DFT results

When Ga on Si's site next to S on Si's site in diamond cubic Si in Fd-3m (charge 0, spin 1/2, about C3v symmetry, nucleus: Si with 4 Si at 2.36 Å, 4.5 Å from the atom with the most spin, mean of 3 alike) is calculated with PBEsol on HSE06 geometries (remark: probably depends on the cell's size; the isotropic part lacks core polarization), the A_iso(²⁹Si) is -11.6 MHz and the ²⁹Si anisotropic hyperfine parameter b (with A∥ = a + 2b) is 0.04 MHz.
When the gas-phase dissociation Ti(tBu)(OMe)3 → Ti(tBu)(OMe)2 + OCH3 is calculated with PBE0-D3(BJ)//ωB97X-D3(BJ) (remark: not checked against measurements), the bond dissociation energy (BDE) at 0 K is 4.29 eV.
We ran transition-state theory on HSE06-D3(BJ)//r²SCAN+rVV10 on the reaction PH3(g) → PH2* + H* (dissociative adsorption; PH2 goes to the Al atom and H to the N atom) at two bonded surface atoms (bare Al and bare N) on pristine AlN(11-20) (1.07 nm² cell) (remark: r2SCAN+rVV10 missed its lab check on barriers) and found that its log10 of the reaction rate per free site (s⁻¹) from the gas phase at 1 Torr and 1100 °C is 2.9, its log10 of the reaction rate per free site (s⁻¹) from the gas phase at 1 Torr and 1350 °C is 3.1, its log10 of the reaction rate per free site (s⁻¹) from the gas phase at 1 Torr and 1600 °C is 3.2, its log_10 k(1100 °C) for barrier crossing by the adsorbed reactant (k in s⁻¹) is 9.0, its log_10 k(1350 °C) for barrier crossing by the adsorbed reactant (k in s⁻¹) is 9.6 and its log_10 k(1600 °C) for barrier crossing by the adsorbed reactant (k in s⁻¹) is 10.1.
We ran PBEsol on rescaled r²SCAN geometries on one S atom captured by the C monovacancy in titanium carbide in Fm-3m (S next to 6 Ti, including the vacancy's formation, S taken from S2 gas, removed C referred to the pure element) (remark: not checked against measurements) and found that its solution energy without ZPE correction is -1.12 eV and its zero-point-corrected dissolution energy (zero-point term from r²SCAN) is -1.06 eV.
When ZnO (space group P63mc) with 1.39% Nb occupancy of the Zn sites (5.9×10²⁰ Nb atoms per cm³) (periodic array of neutral dopants, at the undoped r2SCAN lattice, site symmetry m, no spin-orbit coupling) is calculated with TASK on r²SCAN geometries (remark: not checked against measurements; another form is close in energy, and other methods may prefer it), the mean position of the minority-spin Nb d resonance in the conduction band with respect to the valence band top is 4.77 eV, the bottom of the Nb d level in the conduction band in the minority-spin channel, referenced to the valence band maximum is 4.42 eV, the upper band edge of the Nb d level (minority spin) in the CB above the VB edge is 5.02 eV, the degree of filling of the minority-spin niobium d impurity level lying in the conduction band is 0.0 % and the localisation on Nb of the minority-spin Nb d level resonant in the conduction band is 56 %.
When the reaction CoCp(CO)2* → Co(cyclo[CCHCHCHCH])(CO)2* + H* on Co/Si-terminated CoSi(100) precovered with 5.1 I per nm² (1.56 nm² cell) is calculated with harmonic transition-state theory on optB88-vdW//rev-vdW-DF2 (remark: the same calculation in rev-vdW-DF2 missed its lab check on clean surfaces' barriers; the barrier may be too high, as the path starts above the reactants' lowest state; may be too fast, as any rise to the separated fragments isn't counted), the log10 of the forward rate coefficient in s⁻¹ at 200 °C is 5.5, the log10 of the forward rate coefficient in s⁻¹ at 300 °C is 6.8, the log10 of the forward rate coefficient in s⁻¹ at 400 °C is 7.7 and the log₁₀ of the reaction probability per gas-surface collision at 300 °C, without blocking by the layer is -7.8.
When the gas-phase ion-pair formation e⁻ + GaMe2(iPr-amd) → GaMe(iPr-amd)⁺ + CH3⁻ + e⁻ (iPr-amd: N,N'-diisopropylacetamidinato) is calculated with B2GP-PLYP-D3(BJ)//ωB97X-D3(BJ) (remark: not checked against measurements), the thermochemical reaction threshold ΔE(0 K) is 8.29 eV.
When the reaction GaCl(g) + H* → GaHCl* (insertion in a surface bond) at a surface N atom on hydrogen-terminated GaN(000-1) surface (H on three top atoms in four, 1.05 nm² cell) is calculated with HSE06-D3(BJ)//r²SCAN+rVV10 (remark: not checked against measurements), the activation barrier from the adsorbed state is 1.95 eV, the E_TS relative to separated reactants is 0.27 eV and the reverse barrier is 1.33 eV.
When substitutionally In-doped Zn2SnO4 (P4122) (12.5% of Zn sites, 3.1×10²¹ cm⁻³) (periodic array of neutral dopants, site beside 4 O, at the undoped r2SCAN lattice, site symmetry 2, no spin-orbit coupling) is calculated with r2SCAN (remark: the same calculation in HSE06 missed its lab check; another form is close in energy, and other methods may prefer it), the theoretical change in the gap between the host-like VBM and CBM on doping is -0.287 eV.
We ran r2SCAN on an O atom (bonded to 1 Ga and 3 Zn; 3.34 Å from the defect) at an O vacancy with one H 2.7 Å away (charge -1; as H on metal; the missing O was bonded to 1 In, 1 Ga and 1 Zn; the metals nearest to the vacant site are Ga at 1.6 Å, Zn at 1.7 Å, In at 2.3 Å, Zn at 3.2 Å and Zn at 3.7 Å) in amorphous In-Ga-Zn oxide (In:Ga:Zn = 5:1:6) (remark: not checked against measurements; a learned potential made the glass; it may ionize in a larger cell; metals trap two of the electrons, and in HSE06 such forms are almost never as stable as charge +1; without the cell's charged background, about 0.2 eV higher per unit of positive charge; with the core hole its sign may differ) and found that its initial-state O 1s core-level binding energy shift relative to the O average in the defect-free film is 0.04 eV and its initial-state O 1s core-level binding energy shift relative to the same atom in the defect-free structure is -0.09 eV.
When single magnesium adatom on suspended monolayer InSe without defects is calculated with rev-vdW-DF2 on r²SCAN+rVV10 geometries (remark: not checked against measurements; may not be converged; a lower state that displaces an atom of the sheet isn't counted), the energy barrier for passing through the monolayer from its lowest-energy site is 1.07 eV.
When Ga diffusion by exchange with a vacancy in Ru2Al3 in I4/mmm (on Al's site, paired with a vacancy of Al) is calculated with r2SCAN (remark: this method missed its lab check; an upper bound), the activation energy of diffusion at a fixed vacancy concentration is 0.89 eV.
When the band of the O-H stretch of hydrogen-bonded OH bonded to Si (one mode per cell) at the reacting site before the step O-Ru(C5H5)* + H2O → O-Ru(OH)* + CpH (earlier: RuCp2 binds at O-H and loses Cp as CpH) on α-cristobalite SiO2(101) with a single-silanol density of 4.9 nm⁻² (1.6 nm² cell) is calculated with rev-vdW-DF2 (remark: such values missed their lab check in r2SCAN+rVV10), the harm. freq. is 3371 1/cm.
When Eu-doped tetragonal (P42/nmc) Hf0.5Zr0.5O2 with Eu on 12.5% of cation sites and compensating vacancies on 3.12% of O sites (stress-free, one quasi-random Hf14Zr14Eu4O62 cell) is calculated with HSE06 on r²SCAN+rVV10 geometries (remark: not checked against measurements; the tetragonal cell is distorted, and is tetragonal only on average; nearer to cubic than to tetragonal; 4f levels left out), the top of the occupied states relative to that of the polar Pca2_1 phase, anion-aligned is -0.01 eV and the CBO with respect to the polar Pca21 phase, aligned at the anions is 0.32 eV.
We ran PBEsol on HSE06 geometries on a Sb_La center in hexagonal lanthanum oxide in P-3m1 (charge -1, spin 1/2, about Cs symmetry, nucleus: O with 5 La at 2.43 to 2.82 Å, 2.8 Å from the atom with the most spin) (remark: this charge is never the stable one) and found that its isotropic ¹⁷O hyperfine constant A_iso is -15.9 MHz, its ¹⁷O anisotropic hfi parameter (A∥ − a)/2 is -6.77 MHz and its net unpaired spin inside the atomic Voronoi polyhedron is 0.064 electrons.
When Mo on Si's site in 4H-SiC in P63mc (4H polytype, charge 0, spin 1, on the quasi-cubic site of Si, about C3v symmetry, nucleus: C with 3 Si at 1.86 to 1.87 Å and 1 Mo at 2.02 Å, 2.02 Å from the atom with the most spin, mean of 3 alike) is calculated with r²SCAN on HSE06 geometries, the net unpaired spin inside the atomic Voronoi polyhedron is 0.037 electrons.